{"formula": "reaction Zr(cyclo[C(CH2)CHCHCHCH])(CH3O)(MeCp)(CH3)* → Zr(CH3O)(MeCp)(CH3)* + cyclo[C(CH2)CHCHCHCH]* on Si-terminated ZrSi2(021) (axes c < a < b)", "xc": "harmonic transition-state theory on r2SCAN+rVV10//rev-vdW-DF2", "remark": "the same calculation in rev-vdW-DF2 missed its lab check on barriers", "log10(k1/s⁻¹), forward step, T = 200 °C": -1.5, "log10(k1/s⁻¹), forward step, T = 300 °C": 1.0, "log10(k1/s⁻¹), forward step, T = 400 °C": 2.8, "log10 of the reverse rate coefficient in s⁻¹ per surface site at 300 °C, for unit coverages of the reacting species": -8.4}
{"formula": "elementary step CH3OH* → CH3O* + H* on O-covered Mo(110) with 10.7 preadsorbed O atoms per nm²", "case": "A = 1.12 nm²", "xc": "harmonic transition-state theory on rev-vdW-DF2", "remark": "this method missed its lab check on clean surfaces' barriers; the layer has a lower arrangement that the search missed", "log10(k1/s⁻¹), forward step, T = 200 °C": 7.5, "log10(k1/s⁻¹), forward step, T = 300 °C": 8.4, "log10(k1/s⁻¹), forward step, T = 400 °C": 9.0}
{"formula": "the reaction CH3N(CH3)NH* → CH3N(CH2)NH* + H* on Pt(111)", "xc": "harmonic transition-state theory on RPBE//rev-vdW-DF2", "remark": "the barrier may be too low, as DFT didn't follow the whole path", "log10(k1/s⁻¹), forward step, T = 200 °C": 9.6, "log10(k1/s⁻¹), forward step, T = 300 °C": 10.6, "log10(k1/s⁻¹), forward step, T = 400 °C": 11.2, "log10 of the reverse rate coefficient in s⁻¹ per surface site at 300 °C, for unit coverages of the reacting species": 11.0}
{"formula": "the reaction HCOOH* → COOH* + H* on Ru(0001) precovered with 2.9 tmm per nm²", "case": "1.02 nm² cell, tmm: trimethylenemethane", "xc": "harmonic transition-state theory on r2SCAN+rVV10//rev-vdW-DF2", "remark": "the same calculation in rev-vdW-DF2 missed its lab check on clean surfaces' barriers; the barrier may be far too high, as the top wasn't joined to the reactant; no saddle, as the path falls straight to the products", "log10(k1/s⁻¹), forward step, T = 200 °C": 7.6, "log10(k1/s⁻¹), forward step, T = 300 °C": 8.6, "log10(k1/s⁻¹), forward step, T = 400 °C": 9.2, "log10 of the reverse rate coefficient in s⁻¹ per surface site at 300 °C, for unit coverages of the reacting species": 3.8}